Simulation summary

According to r²SCAN molecular dynamics, the recoil ejection of Si(NH2) from the surface of restructured a-Si3N4 with NH2 and NH (single trajectory, recoil energy 15.18 eV, whole Si(NH2) group kicked along the outward surface normal, 3 Si–N bonds to the surface, group's Si atom 2.25 Å below the topmost atom, 1.16 nm² cell, 0 K) (remark: a learned potential made the glass) has a restoring force on Si(NH2) at 132.42 fs of 3.51 eV/Å and a restoring force on Si(NH2) at 186.79 fs of 0.66 eV/Å.